{"formula": "N-decorated O vacancy near the interface of amorphous Hf0.5Zr0.5O2 on amorphous SiO2", "case": "1.2 angstroms inside the Hf0.5Zr0.5O2 (amorphous) from interface 1", "xc": "HISS", "remark": "one site in one model; a metastable level in HSE06; the defect moves or rebonds away from this site; includes a wider rearrangement of the stack; its depth differs with its charge; the same calculation in HSE06 missed its lab check", "transition level above valence band of amorphous Hf0.5Zr0.5O2 (+3/+2) [eV]": 3.35, "transition level above valence band of amorphous Hf0.5Zr0.5O2 (+2/+1) [eV]": 3.04}